Calculated properties

Calculations on missing In atom with H added, near the boundary of amorphous HfO2 on amorphous In2O3 (0.8 Å into the a-In2O3 from interface 1) with HSE (remark: one site in one model; a metastable level; the glass itself may hold the carrier; involves a charge at which the stack's own anions bond to each other; this method missed its lab check) yield a transition level above valence band of amorphous In2O3 (+2/+1) of 1.62 eV.